Simulation summary

formula & symmetry & case & functional & remark & result \\
\hline
CH2C(CH)OH(a) → CH2C(CH)O(a) + H(a) on the Rh(111) facet & - & - & RPBE//rev-vdW-DF2 & not checked against measurements & ΔE_r (each adsorbed species calculated separately) 0.27 eV \\
(001) face of bare monoclinic HfO2 & - & ordered monolayer of the phosphonic acid C12H11O3P (R-PO(OH)2 → RPO3H* + H*, R = biphenyl-4-yl, H* on a surface anion), coverage 3.79 molecules nm⁻², 2 per surface cell & rev-vdW-DF2 & not checked against measurements; includes a rearrangement of the surface & per-molecule reaction energy ΔE_r (from the uncoated surface and gaseous reactant, ΔE_r < 0 favorable) -4.04 eV; SAM formation energy per area vs the unfunctionalized surface and gas-phase precursor (favorable when negative) -15.3 eV/nm² \\
bare (0001) face of cobalt & - & reaction CoCp2 → C10H9Co* + H* (by C-H scission; CoCp2 = bis(cyclopentadienyl)cobalt) at a full inhibitor layer of acetylacetone (enol) (bound by Hacac → C5H7O2* + ½ H2; 2.7 per nm²), less one molecule per cell,, 1.47 nm² periodic slab, gas held at 10 Pa & transition-state theory on r2SCAN+rVV10 & not checked against measurements; its electronic state is in doubt; with estimated vibrations & Arrhenius activation energy E_a with the adsorbed state as initial state, T = 250 °C 0.56 eV; base-10 logarithm of the Arrhenius A factor for reaction from the adsorbed precursor state in s⁻¹ at 250 °C 13.1; base-10 logarithm of the unimolecular rate constant from the adsorbed state in s⁻¹ at 250 °C 7.7; log10 of the rate constant of the reverse reaction in s⁻¹ at 250 °C 3.9; log10 of the reaction probability per surface collision at 250 °C -0.7 \\
Ru2Si & Pnma, No. 62 & Ru_i & DFT-PBEsol & the same calculation in r2SCAN missed its lab check on diffusion in compounds; its lowest form is Ru on Si's site plus Si interstitial & migration barrier along b 1.19 eV; b-axis diffusion activation energy, E_f + E_m, stoichiometric crystal at 300 °C 4.82 eV; migration energy along b, referenced to the lowest-energy metastable state on the migration path 0.28 eV; migration energy E_m (∥ c) 1.19 eV; defect formation energy plus migration barrier along the c axis, stoichiometric crystal at 300 °C 4.82 eV; activation energy for c-axis migration, measured from the lowest-lying metastable configuration on the path 0.28 eV \\
bare (110) face of molybdenum & - & H2 adsorbed on a full inhibitor layer of acetic acid (bound by AcOH → C2H3O* + O* + ½ H2; 3.9 per nm²), surface cell area 1.54 nm² & transition-state theory on rev-vdW-DF2//r2SCAN+rVV10 & r2SCAN+rVV10 missed its lab check on layers' densities and losses & base-10 logarithm of the rate constant for desorption of the intact molecule in s⁻¹ at 150 °C 12.6; base-10 logarithm of the rate constant for desorption of the intact molecule in s⁻¹ at 250 °C 12.6; base-10 logarithm of the rate constant for desorption of the intact molecule in s⁻¹ at 350 °C 12.5; base-10 logarithm of the rate constant for desorption of the intact molecule in s⁻¹ at 450 °C 12.5 \\
wurtzite zinc monoxide & P6_3mc, No. 186 & Va_Zn, charge +1, spin 3/2, about C3v symmetry, nucleus: O with 3 Zn at 2.00 to 2.01 Å, with the most spin, mean of 3 alike & DFT-HSE06 & - & isotropic ¹⁷O hyperfine constant A_iso -17.7 MHz; ¹⁷O anisotropic HFCC A_aniso (A∥ = A_iso + 2A_aniso) -41.2 MHz; C_Q(¹⁷O) -13.1 MHz; EFG asymmetry parameter η 0.00; spin-up minus spin-down electron count in the atom's Voronoi cell 0.845 electrons; atomic s spin population ρ_s (PAW sphere) 0.013 electrons \\
gaseous BHBr & - & name: bromohydridoboron & ωB97X-D3(BJ) & - & B–H separation 1.193 angstrom; B–Br separation 1.870 angstrom; Br–B–H angle 124 deg \\
bare RuAl (110) substrate & - & C atom (bonded to 2 C and N) of intact adsorbed aniline, adsorbate coverage of 1.00 per nm² & RPBE ΔSCF on r2SCAN+rVV10 geometries & its lab check passed, but had no case like this & C 1s core-level binding energy (CLBE, Fermi-level reference, aligned to one measured peak) 285.26 eV \\
cleavage of the SiF3–NH3 bond in gas-phase SiF3(NH3) & - & - & r2SCAN-D4//ωB97X-D3(BJ) & not checked against measurements & bond dissociation energy (BDE) at 0 K 0.51 eV \\
Si(100)-(2×1), with one Cl on each dimer atom & - & one impact of a neutral 25 eV Ar atom, incident along the normal, aimed at a point 0.1 Å from the middle of the widest gap between the top atoms, on a line that passes 1.90 Å from Si 1.2 Å below the top and 0.15 Å from Si 2.5 Å below the top, slab at 0 K, depths below the host's highest atom, negative above it & r2SCAN molecular dynamics & one trajectory, not a mean & instantaneous separation r between the projectile and its nearest neighbour at 556 fs 2.69 angstrom \\
wurtzite AlN alloyed with B at 16.7% of the cation sites & - & (0001) film, +2% biaxial strain, one Al40B8N48 SQS & r2SCAN+rVV10 & this method missed its lab check & ε_∞,⊥ 4.40; ion-clamped dielectric constant parallel to c 4.51 \\
bare Ru(0001) & - & O atom (bonded to C, and to 2 Ru of the surface) of intact adsorbed HCHO, coverage 0.99 per nm² & PBEsol ΔSCF on r2SCAN+rVV10 geometries & not checked against measurements & O 1s binding energy plus the adsorbate-free surface's work function minus the 1s binding energy of O bonded to C in gaseous HCHO -3.59 eV \\